Relaxed structures from a DFT study of S on P's site at the In core of the 30° Shockley partial in InP (F-43m)

They can include metastable forms and reference structures, such as a clean host or a free molecule. Learned potentials proposed many of the starting structures, and made any amorphous part.

The defect in the dipole's cell (In288P287S, charge +1), relaxed in r2SCAN:
576
Lattice="22.3452 -20.4671 0.9988 21.172 20.4671 -0.9253 0 0 16.707" pbc="T T T"
P 13.007 9.792 -0.403
In 27.549 7.218 -0.256
P 27.514 9.773 -0.256
In 15.439 10.624 -0.271
In 29.908 10.643 -0.339
P 17.895 6.388 -0.227
P 25.142 6.373 -0.196
In 20.315 7.226 -0.192
P 20.286 9.782 -0.204
In 22.7 10.627 -0.201
P 15.472 13.187 -0.238
P 22.7 13.184 -0.158
In 17.899 14.039 -0.166
In 25.107 14.034 -0.195
In 25.215 3.82 -0.137
P 17.973 16.597 -0.064
P 25.13 16.59 -0.11
In 15.858 0.443 0.033
In 22.936 0.415 0.021
In 20.397 17.471 -0.049
P 13.521 -0.48 0.14
In 28 -2.979 0.231
In 13.548 -3.035 0.295
P 30.526 -7.235 0.397
P 32.99 -3.75 0.36
In 11.176 -6.568 0.486
In 32.94 -6.332 0.498
P 11.226 -4.052 0.497
P 8.737 -7.283 0.623
In 6.347 -3.006 0.741
In 35.426 -2.912 0.871
P 6.395 -0.443 0.875
In 4.062 0.469 0.997
P 42.965 -0.439 1.103
In 40.574 0.428 1.172
P 4.408 3.003 1.249
P 35.621 -0.386 1.283
In 6.86 3.831 1.308
P 6.922 6.388 1.423
In 35.929 3.891 1.52
P 9.977 -0.638 1.633
P 35.97 6.44 1.559
In 9.359 7.201 1.619
P 11.892 2.922 1.718
P 33.523 3.131 1.689
In 31.146 7.288 1.702
P 31.13 9.833 1.731
In 11.793 10.669 1.667
In 14.302 3.827 1.844
P 14.244 6.385 1.764
P 28.764 6.381 1.824
P 16.655 9.785 1.828
In 26.312 10.625 1.84
In 28.828 3.821 1.882
P 21.524 6.377 1.904
In 16.67 7.226 1.852
In 23.936 7.223 1.893
P 23.904 9.779 1.885
In 19.077 10.631 1.884
P 19.094 13.189 1.926
P 26.306 13.181 1.878
In 21.51 14.044 1.94
P 31.269 -0.454 1.971
P 19.182 2.976 1.952
P 26.429 2.967 1.952
In 21.595 3.822 1.966
P 21.569 16.601 2.036
In 23.98 17.468 2.005
P 24.176 -0.443 2.104
In 12.245 0.41 2.143
In 19.344 0.427 2.132
In 26.574 0.415 2.064
P 16.944 -0.425 2.184
P 19.531 -17.481 2.3
In 21.939 -16.618 2.253
P 22.006 -14.06 2.337
In 24.421 -13.212 2.344
In 21.993 -6.392 2.34
P 21.931 -3.837 2.26
In 17.1 -2.979 2.299
In 24.343 -2.992 2.265
In 33.508 0.668 2.334
In 17.201 -13.19 2.399
P 24.444 -10.652 2.373
P 17.202 -10.637 2.428
In 19.609 -9.792 2.377
In 26.863 -9.811 2.419
P 26.854 -7.25 2.386
P 19.582 -7.237 2.359
In 14.751 -6.404 2.449
P 14.707 -3.847 2.409
P 29.235 -3.842 2.351
In 31.649 -2.948 2.387
In 29.271 -6.4 2.464
In 9.963 -3.104 2.48
P 31.727 -10.688 2.564
In 12.375 -9.818 2.568
P 12.356 -7.269 2.611
P 34.165 -7.22 2.604
In 7.533 -6.436 2.719
In 36.6 -6.4 2.833
P 7.559 -3.884 2.779
In 7.827 0.428 2.806
P 36.663 -3.841 2.93
In 39.112 -3.004 3.026
P 2.977 -0.439 3.104
P 39.373 -0.456 3.24
In 0.59 0.437 3.165
In 36.986 0.382 3.354
P 8.136 2.929 3.38
P 37.1 2.963 3.572
In 10.593 3.723 3.747
P 10.585 6.309 3.729
In 34.775 7.272 3.665
In 32.381 3.992 3.804
P 32.345 6.518 3.795
In 13.001 7.212 3.835
P 13.006 9.788 3.774
In 29.926 10.658 3.832
In 27.557 7.234 3.913
P 27.525 9.79 3.918
In 15.432 10.636 3.905
P 15.456 13.201 3.934
P 15.525 2.973 3.97
P 30.038 2.968 3.959
In 17.953 3.817 4.026
In 25.217 3.822 4.032
P 17.888 6.375 3.952
P 25.152 6.378 3.976
In 20.308 7.221 3.987
P 20.287 9.78 3.972
In 22.702 10.632 3.977
P 22.716 13.192 4.017
In 17.883 14.042 4.015
In 25.126 14.05 3.981
In 30.12 0.392 4.097
P 22.815 2.97 4.06
P 17.945 16.599 4.12
P 25.191 16.612 4.066
In 20.367 17.465 4.131
P 27.733 -0.452 4.191
P 20.581 -0.437 4.204
In 15.659 0.427 4.236
In 22.974 0.419 4.183
P 23.132 -17.473 4.339
In 25.553 -16.613 4.344
In 20.718 -2.989 4.343
In 18.32 -16.625 4.398
P 25.629 -14.056 4.436
In 20.797 -13.208 4.431
P 23.205 -7.244 4.436
In 18.376 -6.393 4.45
P 18.318 -3.839 4.379
P 25.563 -3.848 4.374
In 27.978 -2.992 4.41
P 13.22 -0.434 4.369
P 18.389 -14.063 4.474
In 28.053 -13.212 4.503
P 20.812 -10.648 4.464
P 28.09 -10.649 4.518
In 16.002 -9.797 4.527
In 23.225 -9.802 4.458
P 15.975 -7.246 4.52
In 25.622 -6.404 4.461
P 32.995 -3.73 4.533
In 13.475 -2.986 4.476
P 13.602 -10.653 4.623
In 30.516 -9.801 4.63
P 30.532 -7.226 4.567
In 11.114 -6.359 4.673
In 32.949 -6.315 4.659
P 11.057 -3.767 4.69
P 8.732 -7.257 4.798
In 6.434 -2.999 4.91
In 35.461 -2.963 5.025
P 6.739 -0.44 4.999
In 4.295 0.427 5.139
In 33.597 0.66 5.13
P 42.885 -0.443 5.294
In 40.499 0.432 5.373
P 4.446 2.982 5.415
P 35.841 -0.467 5.484
In 6.884 3.815 5.465
P 6.933 6.378 5.585
In 35.954 3.902 5.676
P 35.979 6.448 5.741
In 9.364 7.202 5.786
In 11.793 10.671 5.839
P 11.841 2.888 5.926
P 33.567 3.108 5.861
P 14.229 6.364 5.947
In 31.139 7.301 5.9
P 31.128 9.843 5.913
In 14.272 3.797 6.033
In 28.812 3.835 6.023
P 28.758 6.392 5.998
In 16.658 7.216 6.027
P 16.65 9.779 5.999
In 26.312 10.618 6.016
P 19.191 2.975 6.125
P 26.418 2.971 6.126
In 21.602 3.821 6.141
P 21.528 6.375 6.078
In 23.94 7.219 6.065
P 23.904 9.775 6.06
In 19.074 10.625 6.058
P 19.095 13.185 6.096
P 26.3 13.173 6.06
In 21.511 14.043 6.11
P 31.471 -0.379 6.174
P 21.572 16.602 6.2
In 23.984 17.477 6.162
P 16.967 -0.435 6.28
P 24.146 -0.446 6.297
In 19.361 0.425 6.266
In 26.533 0.419 6.262
In 21.925 -16.614 6.432
P 21.921 -3.84 6.447
In 24.33 -2.994 6.444
P 19.515 -17.478 6.477
P 22 -14.057 6.515
In 24.414 -13.201 6.521
P 24.444 -10.643 6.549
P 19.58 -7.236 6.544
In 21.99 -6.395 6.521
P 14.709 -3.856 6.535
P 29.255 -3.818 6.524
In 17.101 -2.987 6.454
In 31.67 -2.901 6.546
In 17.209 -13.186 6.576
P 17.203 -10.633 6.613
In 19.61 -9.791 6.558
In 26.865 -9.801 6.596
P 26.862 -7.239 6.56
In 14.757 -6.411 6.606
In 29.281 -6.382 6.629
In 12.103 0.403 6.565
P 31.729 -10.688 6.735
In 12.375 -9.823 6.703
P 12.36 -7.275 6.7
P 34.161 -7.218 6.776
In 7.528 -6.452 6.907
In 9.927 -3.102 6.919
In 36.596 -6.401 7.021
P 7.528 -3.904 7.001
P 36.645 -3.843 7.134
In 39.088 -2.989 7.211
P 3.007 -0.428 7.193
In 7.682 0.446 7.232
In 0.613 0.437 7.281
P 39.315 -0.439 7.463
In 36.929 0.464 7.597
P 8.091 2.966 7.582
P 9.933 -0.628 7.743
P 37.102 3.015 7.76
In 34.762 7.286 7.84
In 10.561 3.744 7.943
In 32.365 3.911 7.948
P 10.575 6.325 7.908
P 32.353 6.462 7.961
In 12.996 7.219 8.012
P 13.005 9.797 7.95
In 29.908 10.643 8.014
P 15.555 2.978 8.142
P 29.998 3.009 8.124
P 17.896 6.388 8.126
In 27.55 7.218 8.096
P 20.286 9.781 8.148
P 27.514 9.774 8.098
In 15.438 10.628 8.081
P 15.468 13.193 8.107
In 30.165 0.466 8.188
P 22.811 2.967 8.242
In 17.968 3.836 8.196
In 25.216 3.82 8.214
P 25.143 6.373 8.157
In 20.316 7.226 8.161
In 22.701 10.627 8.152
P 22.701 13.183 8.194
In 17.896 14.041 8.186
In 25.107 14.034 8.158
P 25.13 16.589 8.243
P 27.78 -0.432 8.338
P 17.959 16.6 8.283
In 20.389 17.471 8.304
P 20.533 -0.432 8.391
In 15.858 0.443 8.386
In 22.936 0.415 8.372
P 23.139 -17.475 8.504
In 25.562 -16.616 8.502
P 25.564 -3.842 8.548
In 20.699 -2.984 8.522
P 13.522 -0.479 8.493
In 18.334 -16.614 8.583
P 25.631 -14.058 8.601
In 20.801 -13.204 8.612
P 20.818 -10.646 8.641
In 23.23 -9.8 8.637
P 23.212 -7.242 8.613
In 18.361 -6.389 8.629
In 25.627 -6.399 8.635
P 18.293 -3.832 8.559
In 13.548 -3.035 8.648
In 27.972 -2.975 8.565
P 18.394 -14.056 8.654
In 28.059 -13.226 8.668
P 28.089 -10.659 8.691
In 15.985 -9.792 8.706
P 15.954 -7.236 8.701
P 30.524 -7.234 8.738
P 32.988 -3.749 8.713
P 13.575 -10.626 8.801
In 30.514 -9.812 8.802
In 11.177 -6.567 8.84
In 32.937 -6.333 8.827
P 11.227 -4.051 8.85
P 8.737 -7.283 8.976
In 6.347 -3.007 9.095
In 35.422 -2.907 9.199
P 6.395 -0.443 9.229
In 4.062 0.469 9.351
P 42.965 -0.439 9.458
In 40.574 0.428 9.522
P 35.627 -0.384 9.628
P 4.409 3.004 9.602
In 6.861 3.832 9.662
P 6.923 6.391 9.776
In 35.93 3.895 9.87
P 35.971 6.443 9.912
P 9.977 -0.638 9.987
P 33.522 3.139 10.039
In 9.36 7.203 9.972
In 11.794 10.668 10.021
P 11.893 2.922 10.072
P 14.245 6.386 10.117
In 31.146 7.289 10.056
P 31.13 9.834 10.085
In 14.302 3.826 10.197
In 28.824 3.828 10.239
P 28.763 6.386 10.18
In 16.671 7.226 10.204
In 23.937 7.223 10.245
P 16.657 9.785 10.178
P 23.905 9.778 10.238
In 19.079 10.63 10.236
In 26.313 10.625 10.193
P 26.306 13.181 10.231
P 31.263 -0.419 10.327
P 19.183 2.976 10.305
P 26.426 2.972 10.308
In 21.595 3.822 10.319
P 21.525 6.376 10.256
P 19.095 13.189 10.276
In 21.512 14.043 10.292
In 26.566 0.421 10.417
P 21.567 16.601 10.386
In 23.979 17.468 10.357
P 16.945 -0.426 10.537
P 24.171 -0.441 10.46
In 12.245 0.41 10.497
In 19.344 0.427 10.485
In 21.939 -16.618 10.606
P 21.926 -3.838 10.616
In 24.335 -2.99 10.622
In 31.547 -2.918 10.603
P 19.531 -17.481 10.653
P 22.006 -14.061 10.691
In 24.421 -13.213 10.697
P 24.443 -10.653 10.727
In 19.609 -9.792 10.731
P 26.849 -7.253 10.739
P 19.582 -7.237 10.713
In 21.992 -6.392 10.693
P 29.188 -3.855 10.709
In 17.1 -2.979 10.652
In 33.523 0.677 10.672
In 17.202 -13.189 10.752
P 17.202 -10.636 10.781
In 26.861 -9.814 10.77
In 14.751 -6.403 10.803
In 29.268 -6.415 10.801
P 14.708 -3.846 10.763
In 9.963 -3.103 10.833
P 31.727 -10.683 10.915
In 12.375 -9.818 10.922
P 34.167 -7.204 10.948
P 12.356 -7.268 10.965
In 7.534 -6.436 11.072
P 7.56 -3.884 11.132
In 36.612 -6.411 11.188
In 7.827 0.429 11.159
P 36.646 -3.846 11.272
In 39.113 -3.003 11.379
P 2.977 -0.439 11.458
In 0.59 0.437 11.518
P 39.374 -0.457 11.594
In 36.991 0.387 11.695
P 8.136 2.93 11.733
P 37.099 2.964 11.925
In 34.775 7.272 12.019
In 10.593 3.723 12.1
P 10.585 6.31 12.082
P 32.345 6.519 12.149
P 13.008 9.789 12.126
In 32.382 3.994 12.159
In 13.001 7.21 12.187
In 29.925 10.658 12.186
P 15.525 2.972 12.322
P 30.038 2.971 12.316
P 17.889 6.374 12.305
P 25.151 6.38 12.331
In 20.309 7.221 12.34
In 27.556 7.237 12.27
P 20.288 9.779 12.325
P 27.525 9.792 12.273
In 15.438 10.628 12.258
In 22.703 10.632 12.329
P 15.465 13.195 12.286
In 25.127 14.05 12.334
P 22.814 2.971 12.415
In 17.953 3.817 12.379
In 25.214 3.825 12.389
P 22.717 13.192 12.37
In 17.893 14.04 12.368
P 25.191 16.612 12.417
P 27.725 -0.446 12.547
In 22.971 0.421 12.54
In 30.107 0.398 12.458
P 17.946 16.598 12.472
In 20.371 17.466 12.483
P 20.58 -0.437 12.559
In 15.659 0.426 12.589
P 23.133 -17.473 12.693
In 25.554 -16.611 12.698
P 18.316 -3.839 12.734
P 25.558 -3.848 12.731
In 20.717 -2.988 12.699
P 13.22 -0.435 12.723
In 18.321 -16.624 12.75
P 18.389 -14.063 12.828
P 25.63 -14.054 12.79
In 20.797 -13.208 12.785
P 20.812 -10.648 12.818
In 23.225 -9.802 12.812
P 23.205 -7.244 12.79
In 18.376 -6.393 12.804
In 25.622 -6.404 12.817
In 13.475 -2.986 12.83
In 27.964 -2.981 12.779
In 28.054 -13.211 12.856
P 28.091 -10.645 12.872
In 16.002 -9.797 12.881
P 15.974 -7.246 12.874
P 30.519 -7.217 12.924
S 32.996 -3.752 12.898
P 13.602 -10.653 12.977
In 30.518 -9.807 12.985
In 11.114 -6.359 13.027
In 32.95 -6.409 13.026
P 11.058 -3.767 13.044
P 8.732 -7.256 13.152
In 6.435 -2.999 13.263
In 35.588 -2.949 13.405
P 6.74 -0.439 13.352
In 4.296 0.428 13.492
In 33.594 0.669 13.464
P 42.885 -0.442 13.648
In 40.5 0.434 13.728
P 35.839 -0.457 13.834
P 4.447 2.983 13.768
In 6.885 3.815 13.819
P 6.933 6.379 13.94
In 35.955 3.9 14.032
P 35.978 6.446 14.095
In 9.364 7.201 14.141
P 33.567 3.107 14.216
In 11.795 10.661 14.195
P 11.841 2.888 14.279
P 14.23 6.362 14.299
In 31.139 7.3 14.255
P 31.127 9.842 14.267
In 14.273 3.795 14.386
In 28.812 3.833 14.382
P 21.527 6.376 14.432
P 28.757 6.39 14.353
In 16.659 7.213 14.38
In 23.938 7.221 14.42
P 16.652 9.776 14.353
P 23.903 9.776 14.414
In 19.076 10.624 14.411
In 26.311 10.62 14.371
P 19.098 13.183 14.45
P 26.299 13.174 14.414
P 31.484 -0.391 14.514
P 19.189 2.976 14.479
P 26.417 2.972 14.482
In 21.601 3.821 14.496
In 21.514 14.043 14.464
In 23.987 17.478 14.514
P 16.967 -0.436 14.634
In 19.36 0.426 14.62
In 26.53 0.421 14.625
P 21.576 16.602 14.551
P 24.145 -0.446 14.653
P 19.514 -17.477 14.83
In 21.926 -16.614 14.785
P 21.922 -3.839 14.802
In 17.1 -2.988 14.809
In 24.331 -2.994 14.806
P 22.001 -14.056 14.868
In 17.209 -13.187 14.929
In 24.415 -13.2 14.875
P 24.445 -10.642 14.903
In 19.61 -9.792 14.912
P 19.58 -7.236 14.897
P 26.862 -7.239 14.916
In 21.99 -6.394 14.875
P 14.709 -3.856 14.889
P 29.269 -3.826 14.868
In 12.102 0.402 14.918
P 17.203 -10.634 14.966
In 26.866 -9.802 14.953
In 14.757 -6.411 14.96
In 29.28 -6.39 15.005
In 31.666 -2.889 14.972
P 31.728 -10.686 15.091
In 12.375 -9.823 15.057
P 12.359 -7.275 15.054
P 34.169 -7.216 15.147
In 7.527 -6.451 15.261
In 9.926 -3.102 15.273
In 36.615 -6.42 15.378
P 7.527 -3.904 15.354
P 36.665 -3.862 15.52
P 3.008 -0.427 15.545
In 39.112 -2.99 15.574
In 0.614 0.437 15.635
In 7.682 0.446 15.586
P 39.314 -0.44 15.817
P 8.091 2.966 15.936
In 36.928 0.46 15.968
P 9.932 -0.629 16.097
P 37.102 3.011 16.115
In 34.762 7.284 16.195
In 10.561 3.743 16.296
In 32.366 3.906 16.308
P 10.575 6.324 16.262
P 32.353 6.458 16.314
In 12.996 7.215 16.364
P 15.554 2.977 16.495
P 30.004 2.992 16.474
In 30.179 0.447 16.558
P 22.81 2.967 16.596
In 17.968 3.836 16.55
P 20.533 -0.432 16.745
P 27.787 -0.438 16.688
P 23.14 -17.474 16.858
In 18.334 -16.615 16.938
In 25.562 -16.615 16.856
P 18.293 -3.832 16.913
P 25.583 -3.84 16.9
In 20.699 -2.984 16.877
P 18.394 -14.056 17.008
P 25.632 -14.058 16.955
In 20.801 -13.204 16.965
In 28.059 -13.226 17.024
P 28.09 -10.659 17.047
P 20.818 -10.646 16.995
In 23.23 -9.798 16.991
P 23.214 -7.241 16.966
In 18.361 -6.389 16.983
In 25.629 -6.396 16.994
In 15.984 -9.793 17.059
P 15.954 -7.237 17.055
P 13.574 -10.628 17.154
In 30.514 -9.812 17.163
